Computed values

## W7Nb (P-4m2, No. 115)
DFT (PBE) results
average volume per atom: 16.5 Å^3/atom

## BiTeI, sheet
PBEsol+SOC results
remark: doubtful: the k-points may have missed a band edge, or a crossing of bands
computed energy band gap: 0.88 eV

## Sr3HfMn2O9 (P4mm), -1.5% biaxial strain in the (001) plane
DFT-LDA results
net magnetic moment μ: 0.01 μ_B/atom

## Cu2InAlO4 (C2/m, No. 12)
vdW-DF-cx results
remark: doubtful: it includes the strain energy of another functional's geometry
heat of formation: -1.63 eV/atom